First-principles data

[r2SCAN+U+rVV10] Cs3Co2W2Cl13 (Cm): maximum on-site magnetic moment = 2.63 μ_B, magnetization = 0.00 T
[r²SCAN] Sr3V4O12 (P4/mmm) (remark: the magnetic order is undecided): maximum on-site magnetic moment = 0.50 μ_B, magnetization = 0.08 T, magnitude of the spin polarization at the Fermi level = 80 %, magnetic energy difference ΔE = E_other − EFM (lowest-energy other order) = 5 meV per magnetic atom
[r²SCAN] CeRh2Ge2 (I4/mmm): maximum on-site magnetic moment = 0.94 μ_B, magnetization = 0.00 T, magnitude of the spin polarization at the Fermi level = 0.0 %, magnetic energy difference ΔE = E_other − EFM (lowest-energy other order) = -27 meV per magnetic atom; vs lab value: ordered moment = 2.15 μB (for Ce)
[r²SCAN] LuMnSn (P4/nmm): maximum on-site magnetic moment = 3.99 μ_B, magnetization = 0.00 T, magnitude of the spin polarization at the Fermi level = 0.0 %, magnetic energy difference ΔE = E_other − EFM (lowest-energy other order) = -5.4 meV per magnetic atom
[r2SCAN+U] Li4Ti3O7 (P1): maximum on-site magnetic moment = 0.62 μ_B, magnetization = 0.00 T, magnetic energy difference ΔE = E_other − EFM (lowest-energy other order) = -2 meV per magnetic atom
[r²SCAN] SrMn2O4 (P21/m): maximum on-site magnetic moment = 3.19 μ_B, magnetization = 0.00 T, magnetic energy difference ΔE = E_other − EFM (lowest-energy other order) = -83 meV per magnetic atom
[PBE] Ti4Fe3Rh (Im-3m): maximum on-site magnetic moment = 0.38 μ_B, magnetization = 0.05 T, magnitude of the spin polarization at the Fermi level = 45 %, magnetic energy difference ΔE = E_other − EFM (lowest-energy other order) = 2 meV per magnetic atom
[PBE+U] Cu2Mn3O8 (C2/m): maximum on-site magnetic moment = 2.84 μ_B, magnetization = 0.59 T, magnitude of the spin polarization at the Fermi level = 99 %, magnetic energy difference ΔE = E_other − EFM (lowest-energy other order) = 7 meV per magnetic atom
[r²SCAN] Mn2Ni4Al2H (P4mm): maximum on-site magnetic moment = 3.64 μ_B, magnetization = 1.07 T, magnitude of the spin polarization at the Fermi level = 35 %, magnetic energy difference ΔE = E_other − EFM (lowest-energy other order) = 57.7 meV per magnetic atom
[r2SCANh] MnTcO3 (R-3): maximum on-site magnetic moment = 4.05 μ_B, magnetization = 0.42 T, magnetic energy difference ΔE = E_other − EFM (lowest-energy other order) = -154 meV per magnetic atom
[r2SCAN+U] Li17Mn7SeO25 (C2) (remark: the magnetic order is undecided): maximum on-site magnetic moment = 3.23 μ_B, magnetization = 0.61 T
[r2SCAN+U] Fe3V3O10 (P-1) (remark: the magnetic order is undecided): maximum on-site magnetic moment = 3.89 μ_B, magnetization = 0.77 T
[r2SCAN+rVV10] NiMnI2 (R3m): maximum on-site magnetic moment = 4.08 μ_B, magnetization = 0.00 T, magnetic energy difference ΔE = E_other − EFM (lowest-energy other order) = -3 meV per magnetic atom
[r²SCAN] CuMnO3 (Cm): maximum on-site magnetic moment = 2.41 μ_B, magnetization = 0.51 T, magnetic energy difference ΔE = E_other − EFM (lowest-energy other order) = -7 meV per magnetic atom
[r²SCAN] Ba4Fe3TiO12 (P3m1) (remark: the magnetic order is undecided): maximum on-site magnetic moment = 3.53 μ_B, magnetization = 0.17 T, magnetic energy difference ΔE = E_other − EFM (lowest-energy other order) = -47 meV per magnetic atom
[r²SCAN] CsRbCr2F6 (P4/m): maximum on-site magnetic moment = 3.07 μ_B, magnetization = 0.00 T, magnetic energy difference ΔE = E_other − EFM (lowest-energy other order) = -9 meV per magnetic atom
[r2SCAN+U] Tl2MnF6 (Fm-3m): maximum on-site magnetic moment = 2.49 μ_B, magnetization = 0.00 T, magnetic energy difference ΔE = E_other − EFM (lowest-energy other order) = -1 meV per magnetic atom
[PBE] Y2Mn3Fe (C2/m): maximum on-site magnetic moment = 2.34 μ_B, magnetization = 0.40 T, magnitude of the spin polarization at the Fermi level = 23 %, magnetic energy difference ΔE = E_other − EFM (lowest-energy other order) = -78 meV per magnetic atom
[r2SCAN+U] CoCr2O6 (P42/mnm): maximum on-site magnetic moment = 1.74 μ_B, magnetization = 0.42 T, magnitude of the spin polarization at the Fermi level = 100 %, magnetic energy difference ΔE = E_other − EFM (lowest-energy other order) = 123 meV per magnetic atom
[r2SCAN+U] V2OF3 (Amm2): maximum on-site magnetic moment = 1.93 μ_B, magnetization = 0.83 T, magnetic energy difference ΔE = E_other − EFM (lowest-energy other order) = 3 meV per magnetic atom
[r²SCAN] Cr4ZnSiB4 (Cmmm): maximum on-site magnetic moment = 0.51 μ_B, magnetization = 0.27 T, magnitude of the spin polarization at the Fermi level = 45 %, magnetic energy difference ΔE = E_other − EFM (lowest-energy other order) = 4 meV per magnetic atom
[r²SCAN] GdRh2B2C (I4/mmm): maximum on-site magnetic moment = 6.97 μ_B, magnetization = 1.10 T, magnitude of the spin polarization at the Fermi level = 2 %, magnetic energy difference ΔE = E_other − EFM (lowest-energy other order) = 2 meV per magnetic atom
[PBE] CrBO3 (Pnma): maximum on-site magnetic moment = 2.36 μ_B, magnetization = 0.00 T, magnetic energy difference ΔE = E_other − EFM (lowest-energy other order) = -8 meV per magnetic atom
[r²SCAN] LiEu3N2 (P-3m1): maximum on-site magnetic moment = 6.52 μ_B, magnetization = 1.79 T, magnitude of the spin polarization at the Fermi level = 86 %, magnetic energy difference ΔE = E_other − EFM (lowest-energy other order) = 10 meV per magnetic atom
[PBE] KMnZrF7 (Cmcm): maximum on-site magnetic moment = 4.22 μ_B, magnetization = 0.00 T, magnetic energy difference ΔE = E_other − EFM (lowest-energy other order) = -1 meV per magnetic atom
[r2SCAN+U] Ni3O4 (Cmmm): maximum on-site magnetic moment = 1.66 μ_B, magnetization = 0.00 T, magnetic energy difference ΔE = E_other − EFM (lowest-energy other order) = -105.4 meV per magnetic atom
[r²SCAN] TiCo5Si2 (P4/mmm): maximum on-site magnetic moment = 1.90 μ_B, magnetization = 0.83 T, magnitude of the spin polarization at the Fermi level = 13 %, magnetic energy difference ΔE = E_other − EFM (lowest-energy other order) = 7 meV per magnetic atom
[HSE06] YbAsO4 (Cmcm): maximum on-site magnetic moment = 0.98 μ_B, magnetization = 0.00 T, magnetic energy difference ΔE = E_other − EFM (lowest-energy other order) = -7 meV per magnetic atom
[r2SCAN+rVV10] NaFeSe2 (C2/c): maximum on-site magnetic moment = 3.35 μ_B, magnetization = 0.00 T
[r²SCAN] AgGdO2 (R-3m): maximum on-site magnetic moment = 6.86 μ_B, magnetization = 0.00 T, magnetic energy difference ΔE = E_other − EFM (lowest-energy other order) = -4.5 meV per magnetic atom
[r²SCAN] Cu3WO6 (P1): maximum on-site magnetic moment = 0.64 μ_B, magnetization = 0.00 T, magnetic energy difference ΔE = E_other − EFM (lowest-energy other order) = -11 meV per magnetic atom
[PBE] KSrMn2Sb4 (P4mm): maximum on-site magnetic moment = 3.68 μ_B, magnetization = 0.00 T, magnitude of the spin polarization at the Fermi level = 0.0 %, magnetic energy difference ΔE = E_other − EFM (lowest-energy other order) = -326 meV per magnetic atom